Relaxed structures from a DFT study of these cases:
- Ni in place of one Ru atom in the top plane of the Ru(10-11) surface
- Ni in place of one Ru atom 0.3 Å below the Ru(10-11) surface
- Ni in place of one Ru atom 2.3 Å below the Ru(10-11) surface
- Ni in place of one Ru atom 4.4 Å below the Ru(10-11) surface

They can include metastable forms, forms that only their symmetry keeps from distorting, and reference structures, such as a clean host or a free molecule. Many lattices were held, and may come from another functional. Learned potentials proposed many of the starting structures, and made any amorphous part.

A slab (1 Ni and 59 Ru atoms), relaxed in rev-vdW-DF2 with the first 20 atoms held:
60
Lattice="8.3445 0 0 -2.6488 7.9129 0 0 0 24.1" pbc="T T F"
Ru 7.756 1.501 5.5
Ru 5.557 3.083 5.5
Ru 3.358 4.666 5.5
Ru 1.16 6.248 5.5
Ru -1.039 7.831 5.5
Ru 4.023 0.952 5.843
Ru 1.825 2.535 5.843
Ru -0.374 4.117 5.843
Ru 5.772 5.7 5.843
Ru 3.573 7.283 5.843
Ru 5.997 1.376 7.556
Ru 3.798 2.958 7.556
Ru 1.6 4.541 7.556
Ru -0.599 6.123 7.556
Ru 5.547 7.706 7.556
Ru 2.264 0.827 7.899
Ru 0.066 2.41 7.899
Ru 6.212 3.992 7.899
Ru 4.013 5.575 7.899
Ru 1.814 7.158 7.899
Ru 4.24 1.25 9.62
Ru 2.039 2.832 9.615
Ru -0.16 4.418 9.62
Ru 5.986 5.997 9.619
Ru 3.787 7.58 9.619
Ru 0.507 0.705 9.962
Ru 6.652 2.286 9.96
Ru 4.452 3.867 9.96
Ru 2.253 5.449 9.96
Ru 0.056 7.033 9.96
Ru 2.478 1.122 11.661
Ru 0.277 2.706 11.661
Ru 6.426 4.292 11.667
Ru 4.227 5.872 11.665
Ru 2.03 7.457 11.667
Ru 7.095 0.581 12.013
Ru 4.884 2.161 12.02
Ru 2.694 3.743 12.015
Ru 0.498 5.318 12.02
Ru -1.702 6.913 12.013
Ru 0.707 0.983 13.742
Ru 6.865 2.574 13.751
Ru 4.662 4.16 13.762
Ru 2.464 5.742 13.762
Ru 0.261 7.327 13.751
Ru 5.325 0.438 14.09
Ru 3.126 2.025 14.064
Ru 0.927 3.607 14.064
Ru -1.276 5.189 14.09
Ru 4.87 6.766 14.081
Ru 7.349 0.898 15.739
Ru 5.108 2.468 15.736
Ru 2.922 4.06 15.747
Ru 0.718 5.628 15.736
Ru -1.482 7.255 15.739
Ru 3.552 0.323 16.027
Ni 1.378 1.916 15.979
Ru -0.822 3.472 16.027
Ru 5.329 5.06 16.028
Ru 3.107 6.661 16.028

A slab (1 Ni and 59 Ru atoms), relaxed in rev-vdW-DF2 with the first 20 atoms held:
60
Lattice="8.3445 0 0 -2.6488 7.9129 0 0 0 24.1" pbc="T T F"
Ru 7.756 1.501 5.5
Ru 5.557 3.083 5.5
Ru 3.358 4.666 5.5
Ru 1.16 6.248 5.5
Ru -1.039 7.831 5.5
Ru 4.023 0.952 5.843
Ru 1.825 2.535 5.843
Ru -0.374 4.117 5.843
Ru 5.772 5.7 5.843
Ru 3.573 7.283 5.843
Ru 5.997 1.376 7.556
Ru 3.798 2.958 7.556
Ru 1.6 4.541 7.556
Ru -0.599 6.123 7.556
Ru 5.547 7.706 7.556
Ru 2.264 0.827 7.899
Ru 0.066 2.41 7.899
Ru 6.212 3.992 7.899
Ru 4.013 5.575 7.899
Ru 1.814 7.158 7.899
Ru 4.237 1.251 9.619
Ru 2.04 2.834 9.623
Ru -0.159 4.415 9.619
Ru 5.987 5.996 9.615
Ru 3.786 7.581 9.615
Ru 0.507 0.705 9.961
Ru 6.65 2.288 9.962
Ru 4.452 3.865 9.959
Ru 2.253 5.448 9.959
Ru 0.058 7.032 9.962
Ru 2.48 1.124 11.665
Ru 0.279 2.709 11.665
Ru 6.417 4.287 11.676
Ru 4.229 5.875 11.658
Ru 2.029 7.446 11.676
Ru 7.094 0.581 12.012
Ru 4.895 2.155 12.015
Ru 2.697 3.747 12.012
Ru 0.49 5.325 12.015
Ru -1.701 6.911 12.012
Ru 4.657 4.168 13.737
Ru 2.474 5.739 13.737
Ru 0.716 0.994 13.761
Ru 6.861 2.578 13.762
Ru 0.267 7.324 13.762
Ru 5.326 0.441 14.088
Ru 3.112 2.021 14.082
Ru 0.929 3.592 14.082
Ru -1.272 5.19 14.088
Ru 4.877 6.775 14.062
Ru 7.313 0.9 15.745
Ru 5.108 2.503 15.737
Ni 2.918 4.053 15.672
Ru 0.752 5.638 15.737
Ru -1.468 7.22 15.745
Ru 3.575 0.318 16.032
Ru 1.369 1.902 16.02
Ru -0.834 3.491 16.032
Ru 5.273 5.083 16.024
Ru 3.147 6.613 16.024

A slab (1 Ni and 59 Ru atoms), relaxed in rev-vdW-DF2 with the first 20 atoms held:
60
Lattice="8.3445 0 0 -2.6488 7.9129 0 0 0 24.1" pbc="T T F"
Ru 7.756 1.501 5.5
Ru 5.557 3.083 5.5
Ru 3.358 4.666 5.5
Ru 1.16 6.248 5.5
Ru -1.039 7.831 5.5
Ru 4.023 0.952 5.843
Ru 1.825 2.535 5.843
Ru -0.374 4.117 5.843
Ru 5.772 5.7 5.843
Ru 3.573 7.283 5.843
Ru 5.997 1.376 7.556
Ru 3.798 2.958 7.556
Ru 1.6 4.541 7.556
Ru -0.599 6.123 7.556
Ru 5.547 7.706 7.556
Ru 2.264 0.827 7.899
Ru 0.066 2.41 7.899
Ru 6.212 3.992 7.899
Ru 4.013 5.575 7.899
Ru 1.814 7.158 7.899
Ru 4.228 1.25 9.626
Ru 2.041 2.836 9.616
Ru -0.157 4.406 9.626
Ru 5.987 6 9.617
Ru 3.789 7.582 9.617
Ru 0.508 0.706 9.959
Ru 6.647 2.287 9.961
Ru 4.453 3.869 9.959
Ru 2.255 5.451 9.959
Ru 0.059 7.029 9.961
Ru 2.478 1.121 11.669
Ru 0.277 2.706 11.669
Ru 6.427 4.294 11.659
Ru 4.226 5.871 11.662
Ru 2.032 7.457 11.659
Ru 7.102 0.567 12.01
Ru 4.897 2.162 12.008
Ru 2.693 3.741 12.017
Ru 0.496 5.33 12.008
Ru -1.717 6.914 12.01
Ni 0.713 0.99 13.713
Ru 6.854 2.57 13.74
Ru 0.262 7.315 13.74
Ru 4.673 4.151 13.756
Ru 2.453 5.749 13.756
Ru 5.325 0.436 14.066
Ru 3.108 2.022 14.088
Ru 0.931 3.589 14.088
Ru -1.276 5.188 14.066
Ru 4.869 6.764 14.051
Ru 7.344 0.89 15.702
Ru 5.107 2.462 15.732
Ru 2.92 4.057 15.746
Ru 0.713 5.624 15.732
Ru -1.487 7.246 15.702
Ru 3.565 0.3 16.015
Ru 1.36 1.89 15.989
Ru -0.847 3.476 16.015
Ru 5.325 5.071 16.032
Ru 3.118 6.659 16.032

A slab (1 Ni and 59 Ru atoms), relaxed in rev-vdW-DF2 with the first 20 atoms held:
60
Lattice="8.3445 0 0 -2.6488 7.9129 0 0 0 24.1" pbc="T T F"
Ru 7.756 1.501 5.5
Ru 5.557 3.083 5.5
Ru 3.358 4.666 5.5
Ru 1.16 6.248 5.5
Ru -1.039 7.831 5.5
Ru 4.023 0.952 5.843
Ru 1.825 2.535 5.843
Ru -0.374 4.117 5.843
Ru 5.772 5.7 5.843
Ru 3.573 7.283 5.843
Ru 5.997 1.376 7.556
Ru 3.798 2.958 7.556
Ru 1.6 4.541 7.556
Ru -0.599 6.123 7.556
Ru 5.547 7.706 7.556
Ru 2.264 0.827 7.899
Ru 0.066 2.41 7.899
Ru 6.212 3.992 7.899
Ru 4.013 5.575 7.899
Ru 1.814 7.158 7.899
Ru 4.24 1.252 9.61
Ru 2.033 2.832 9.616
Ru -0.159 4.409 9.616
Ru 5.987 6 9.609
Ru 3.788 7.581 9.613
Ru 0.491 0.706 9.963
Ru 6.659 2.272 9.963
Ru 4.456 3.871 9.955
Ru 2.253 5.448 9.96
Ru 0.057 7.036 9.955
Ru 2.473 1.127 11.656
Ni 0.28 2.707 11.654
Ru 6.43 4.284 11.656
Ru 4.237 5.859 11.66
Ru 2.012 7.459 11.66
Ru 7.089 0.574 11.987
Ru 4.894 2.159 12.001
Ru 2.682 3.745 12.01
Ru 0.502 5.314 12.008
Ru -1.703 6.908 12.001
Ru 0.717 0.997 13.738
Ru 6.865 2.577 13.738
Ru 4.662 4.156 13.742
Ru 2.463 5.74 13.738
Ru 0.264 7.322 13.743
Ru 5.325 0.435 14.067
Ru 3.121 2.018 14.062
Ru 0.938 3.62 14.057
Ru -1.275 5.181 14.061
Ru 4.87 6.769 14.068
Ru 7.318 0.89 15.72
Ru 5.134 2.476 15.712
Ru 2.916 4.056 15.728
Ru 0.722 5.635 15.728
Ru -1.479 7.236 15.712
Ru 3.567 0.322 16.013
Ru 1.364 1.903 16.016
Ru -0.826 3.479 16.015
Ru 5.32 5.067 16.014
Ru 3.114 6.645 16.02
